* ScPd2Ga [P63/mmc]: HSE12s calculated band gap Eg 0.00 eV
* AlBAs2 [P1], neutral As-site vacancy (site 1 of 6), 24-atom cell: DFT (LDA) calculated E_LUMO − E_HOMO 0.000 eV
* La2PdCuO6, (11-20)-cut slab, about 8 Å thick, with Se for the outermost O: DFT-PBEsol average distance from each atom to its closest neighbor 2.095 Å, thickness between the outermost atoms 9.433 Å, minimum distance d_min from a substitution site to any atom in the rest of the slab 2.296 Å
* SnGe2N4 [Fd-3m], neutral Ge vacancy, 28-atom cell: r2SCAN+D3(BJ) calculated E_LUMO − E_HOMO 0.000 eV